compound; symmetry; functional; calculated band gap [eV]
thorium monotelluride (ThTe); No. 225; r2SCAN+rVV10; 0.00
ordered Ga0.625Al0.375As; No. 81; HSEsol; 1.78
Mg2GeTe4; I-42m; hybrid DFT (HSE06); 1.69
ordered In0.5Al0.5Te; No. 186; HSEsol; 1.31
F2 Ge1 O1; No. 9; hybrid DFT (HSE06); 5.36
tribarium silicate (Ba3SiO5); No. 140; hybrid DFT (HSE06); 5.02
Cr1 Mn1 Si1 V2; No. 160; hybrid DFT (HSE06); 0.00
B3 F5 O2; No. 4; hybrid DFT (HSE06); 10.85
MgZr4C5; I4/m; DFT (r2SCAN); 0.00
Al2 Ge1 Sb4 Zn1; No. 82; hybrid DFT (HSE06); 0.62
Ga2 Ge1 Mg1 N4; No. 31; DD-RSH-CAM with spin-orbit coupling; 4.18
Ba1 Ca1 Hg1 Sb2; No. 36; r2SCAN+rVV10; 0.17
CdInAlTe4; I-4; hybrid DFT (HSE06); 2.12
O10 Sb1 V3; No. 7; hybrid DFT (HSE06); 3.09
thionyl difluoride (SOF2); No. 29; HSE06+D3; 7.16
Ag1 Co1 Ni1 O4; No. 11; HSEsol; 1.50